Calculations on the aqueous cleavage of the Si-Ge bond of SiH2(OH)-Ge(SiH3)3 (a cluster model of SiGe) by HF2⁻ (3 further explicit waters, etchant at 1 mol/L, associative path) with ωB97M-V/SMD//B3LYP-D4 (remark: this method missed its lab check) yield an electronic energy ΔE of the prereaction complex referenced to the free reactants of -40.9 kJ/mol, an electronic energy of the first intermediate (adduct) relative to the separated reactants of -43.6 kJ/mol, an E_elec rel. to isolated reactants (2nd intermediate, bond broken, new group on centre) of -65.6 kJ/mol, an electronic energy of TS3 (H transfer) relative to the separated reactants of -36.7 kJ/mol and an Eel(product complex) − Eel(separated reactants) of -149.6 kJ/mol.
Calculations on the aqueous oxidation of the Si-Si bond of SiH3-SiH3 (a cluster model of silicon) by peracetic acid (microsolvated by 3 additional waters, 1 mol/L etchant, concerted oxidation) with ωB97M-V/SMD//B3LYP-D4 (remark: this method missed its lab check) yield an electronic energy ΔE of the prereaction complex referenced to the free reactants of -23.8 kJ/mol, an electronic energy of the transition state relative to the separated reactants (2 Si-O bonds form, Si-Si breaks, O-O breaks and H transfer) of 67.5 kJ/mol and an Eel(product complex) − Eel(separated reactants) of -539.8 kJ/mol.
Calculations on the reaction of HF₂⁻ with Ge(OSiH₃)₂(SiH₃)-SiH₃ in water, breaking the Ge–Si bond (cluster model of native-oxide-covered SiGe) (3 additional explicit water molecules, 1 M etchant, associative mechanism) with ωB97M-V/SMD//B3LYP-D4 (remark: this method missed its lab check) yield an electronic energy ΔE of the prereaction complex referenced to the free reactants of -40.8 kJ/mol, an electronic energy of the first intermediate (adduct) relative to the separated reactants of -38.9 kJ/mol, an E_elec rel. to isolated reactants (2nd intermediate, bond broken, new group on centre) of 73.6 kJ/mol and an Eel(product complex) − Eel(separated reactants) of -97.6 kJ/mol.
With ωB97M-V/SMD//B3LYP-D4, we obtain for Si-O bond breaking by H₂SO₄(aq) in SiO₂ modeled as a Si(OH)₂F-OSi(OH)₃ cluster (associative reaction path, 1 M etchant as a preformed complex, 3 added explicit waters) (remark: this method missed its lab check) an electronic energy ΔE of the prereaction complex referenced to the free reactants of -73.6 kJ/mol, an electronic energy of TS1 (Si–O bond formation and H transfer) relative to the separated reactants of -34.9 kJ/mol, an electronic energy of the first intermediate (adduct) relative to the separated reactants of -41.0 kJ/mol, a TS2 electronic energy (H transfer, vs. free reactants) of -8.8 kJ/mol, a ΔE_elec of INT2 (adduct) vs. separated reactants of -14.6 kJ/mol and an electronic energy of the third transition state (Si–O bond breaking) with respect to the separated reactants of -10.2 kJ/mol.
With ωB97M-V/SMD//B3LYP-D4, we obtain for the aqueous oxidation of the Si-As bond of Si(OH)3-AsH2 (a cluster model of arsenic-doped silicon) by HO2⁻ (3 additional explicit water molecules, 1 M etchant, stepwise oxidation) (remark: this method missed its lab check) an electronic energy ΔE of the prereaction complex referenced to the free reactants of -78.7 kJ/mol, an electronic energy of the first saddle point (Si–O bond formation) measured from the separated reactants of -48.8 kJ/mol, a ΔEel(separated reactants → intermediate adduct) of -71.8 kJ/mol, an electronic energy of the second transition state relative to the separated reactants (As-O forms, Si-As breaks, O-O breaks and H transfer) of -45.5 kJ/mol and an Eel(product complex) − Eel(separated reactants) of -471.8 kJ/mol.
Calculations on Sc-O bond breaking by H₃PO₄(aq) in Sc₂O₃ modeled as a Sc(OH)F(H₂O)-OSc(OH)₂(H₂O) cluster (3 additional explicit water molecules, 1 M etchant, pathway in which the metal first binds the incoming group) with ωB97M-V/SMD//B3LYP-D4 (remark: this method missed its lab check; includes the metal's uptake of water; the metal may hold too few waters; forms with a further bridge, which can be much lower, were left out) yield an electronic energy ΔE of the prereaction complex referenced to the free reactants of -194.4 kJ/mol, an electronic energy of the first saddle point (Sc–O bond formation) measured from the separated reactants of -187.4 kJ/mol, an electronic energy ΔE of intermediate 1 (bond unbroken, new ligand other than H₂O on the metal centre) with respect to the free reactants of -249.7 kJ/mol, a TS2 electronic energy (H transfer, vs. free reactants) of -202.3 kJ/mol, a ΔEel of INT2 vs. separated reactants (scissile bond intact, new non-aqua ligand on the metal) of -208.5 kJ/mol and an electronic energy of the third transition state (Sc–O bond breaking) with respect to the separated reactants of -201.8 kJ/mol.
Calculations on the aqueous cleavage of the Si-H bond of SiH(SiH3)2-H (a cluster model of silicon) by F⁻ with NH4⁺ (3 further explicit waters, etchant at 1 mol/L, its parts already together, associative path) with ωB97M-V/SMD//B3LYP-D4 (remark: this method missed its lab check) yield an electronic energy ΔE of the prereaction complex referenced to the free reactants of -22.5 kJ/mol, an electronic energy of the first saddle point (Si–F bond formation) measured from the separated reactants of 6.6 kJ/mol, a ΔEel(separated reactants → intermediate adduct) of -2.1 kJ/mol, an electronic energy of transition state 2, where the silicon–hydrogen bond breaks and hydrogen is transferred, relative to infinitely separated reactants of 59.8 kJ/mol and an Eel(product complex) − Eel(separated reactants) of -49.1 kJ/mol.
Calculations on the reaction of aqueous HF with Ge(SiH₃)(OH)₂-H (a cluster model of SiGe) that breaks the Ge-H bond (adduct-free direct pathway, 1 M etchant, 3 added explicit waters) with ωB97M-V/SMD//B3LYP-D4 (remark: this method missed its lab check) yield an electronic energy ΔE of the prereaction complex referenced to the free reactants of -37.3 kJ/mol, an electronic energy of the transition state relative to the separated reactants (Ge-F forms, Ge-H breaks and H transfer) of 63.3 kJ/mol and an Eel(product complex) − Eel(separated reactants) of -50.3 kJ/mol.
With ωB97M-V/SMD//B3LYP-D4, we obtain for the In-P bond-breaking step in wet etching of InP (modeled by the In(OH)₂(H₂O)-PH₂ cluster) by liquid water (hydrolysis in pure H₂O, 2 explicit waters in addition to the reactants) (remark: this method missed its lab check; includes the metal's uptake of water; the metal may hold too few waters) an electronic energy ΔE of the prereaction complex referenced to the free reactants of -63.8 kJ/mol, an electronic energy of the first transition state relative to the separated reactants (H transfer) of 44.5 kJ/mol, an electronic energy of the intermediate relative to the separated reactants (with the bond whole and no new group other than water on the metal) of -21.5 kJ/mol, a ΔE(TS2, In–P cleavage) relative to separated reactants of -10.2 kJ/mol and an Eel(product complex) − Eel(separated reactants) of -12.5 kJ/mol.
With ωB97M-V/SMD//B3LYP-D4, we obtain for the aqueous cleavage of the Si-O bond of Si(OSiH3)2(CH3)-OSiH3 (a cluster model of a low-k organosilicate) by water (helped by NH4⁺) (3 additional explicit water molecules, 1 M etchant, associative mechanism) (remark: this method missed its lab check) an electronic energy ΔE of the prereaction complex referenced to the free reactants of -32.0 kJ/mol, an electronic energy ΔE of transition state 1 (2 hydrogen transfers and Si–O bond formation) referenced to the free reactants of 43.0 kJ/mol, a ΔEel(separated reactants → intermediate adduct) of 34.2 kJ/mol, an electronic energy of TS2 (Si-O bond cleavage and H transfer) relative to the separated reactants of 34.1 kJ/mol and an Eel(product complex) − Eel(separated reactants) of -27.9 kJ/mol.
Calculations on the aqueous Si-Si cleavage reaction between HF and the Si(SiH₃)₂(OH)-SiH₃ cluster model of silicon (6 additional explicit water molecules, 1 M etchant, associative mechanism) with ωB97M-V/SMD//B3LYP-D4 (remark: this method missed its lab check) yield an electronic energy ΔE of the prereaction complex referenced to the free reactants of -35.4 kJ/mol, an electronic energy of the first saddle point (Si–F bond formation) measured from the separated reactants of -13.9 kJ/mol, an electronic energy of the first intermediate (adduct) relative to the separated reactants of -19.7 kJ/mol, a TS2 electronic energy referenced to the free reactants (Si-Si bond-breaking step) of 23.3 kJ/mol, an E_elec rel. to isolated reactants (2nd intermediate, bond broken, new group on centre) of 19.4 kJ/mol and an electronic energy of TS3 (H transfer) relative to the separated reactants of 31.5 kJ/mol.
Calculations on Ge-Ge bond oxidation by ClO⁻ in water (Ge cluster model Ge(GeH₃)(OH)₂-GeH₃) (3 additional explicit water molecules, 1 M etchant, stepwise oxidation) with ωB97M-V/SMD//B3LYP-D4 (remark: this method missed its lab check) yield an electronic energy ΔE of the prereaction complex referenced to the free reactants of -51.0 kJ/mol, an electronic energy of the first saddle point (Ge–O bond formation) measured from the separated reactants of -34.3 kJ/mol, a ΔEel(separated reactants → intermediate adduct) of -43.3 kJ/mol, an electronic energy of the second transition state relative to the separated reactants (Ge-O forms, Ge-Ge breaks and O-Cl breaks) of 8.3 kJ/mol and an Eel(product complex) − Eel(separated reactants) of -429.0 kJ/mol.
Calculations on the aqueous cleavage of the Ge-O bond of Ge(OH)3-OSiH3 (a cluster model of SiGe's oxide) by water (helped by NH3) (3 additional explicit water molecules, 1 M etchant, associative mechanism) with ωB97M-V/SMD//B3LYP-D4 (remark: this method missed its lab check) yield an electronic energy ΔE of the prereaction complex referenced to the free reactants of -54.7 kJ/mol, an electronic energy of TS1 (Ge–O bond formation and H transfer) relative to the separated reactants of -40.1 kJ/mol, a ΔEel(separated reactants → intermediate adduct) of -78.9 kJ/mol, a ΔE(TS2, Ge–O cleavage) relative to separated reactants of -42.2 kJ/mol and an Eel(product complex) − Eel(separated reactants) of -51.9 kJ/mol.
Calculations on Ge-Ge bond oxidation by HO₂⁻ in water (Ge cluster model GeHF₂-GeH₃) (3 additional explicit water molecules, 1 M etchant, stepwise oxidation) with ωB97M-V/SMD//B3LYP-D4 (remark: this method missed its lab check) yield an electronic energy ΔE of the prereaction complex referenced to the free reactants of -27.3 kJ/mol, a ΔEel(separated reactants → intermediate adduct) of -94.3 kJ/mol and an Eel(product complex) − Eel(separated reactants) of -494.5 kJ/mol.
Calculations on the aqueous cleavage of the Si-O bond of SiH-O at a corner of the cage Si4O6, whose other corners bear H (a cluster model of hydrogen silsesquioxane) by water (helped by H3PO4) (3 additional explicit water molecules, 1 M etchant, associative mechanism) with ωB97M-V/SMD//B3LYP-D4 (remark: this method missed its lab check) yield an electronic energy ΔE of the prereaction complex referenced to the free reactants of -25.1 kJ/mol, an electronic energy of the first saddle point (Si–O bond formation) measured from the separated reactants of -19.6 kJ/mol, an electronic energy of the first intermediate (adduct) relative to the separated reactants of -29.0 kJ/mol, a second-transition-state electronic energy ΔE measured from the isolated reactants (Si–O bond making) of -4.6 kJ/mol, a ΔE_elec of INT2 (adduct) vs. separated reactants of -21.9 kJ/mol and an electronic energy of the third transition state (Si–O bond breaking) with respect to the separated reactants of -9.0 kJ/mol.
With ωB97M-V/SMD//B3LYP-D4, we obtain for the aqueous cleavage of the Ge-N bond of Ge(OH)3-NHGeH3 (a cluster model of germanium oxynitride) by HCl (associative reaction path, 1 M etchant as a preformed complex, 3 added explicit waters) (remark: this method missed its lab check) an electronic energy ΔE of the prereaction complex referenced to the free reactants of -96.3 kJ/mol, an electronic energy of the first saddle point (Ge–Cl bond formation) measured from the separated reactants of -86.2 kJ/mol, a ΔEel(separated reactants → intermediate adduct) of -99.8 kJ/mol, a ΔE(TS2, Ge–N cleavage) relative to separated reactants of -53.9 kJ/mol and an Eel(product complex) − Eel(separated reactants) of -111.2 kJ/mol.